{"compound": "β-Si3N4", "system": "O_{i} defect, neutral, 1e20 defects/cm³, averaged over directions", "method": "PBEsol (partly with r²SCAN force constants) + T-matrix and Boltzmann transport", "remark": "the same calculation in r2SCAN missed its lab check; this method makes the pure crystal's conductivity far too high", "additional thermal resistivity at 300 K [m K/kW]": 3.1}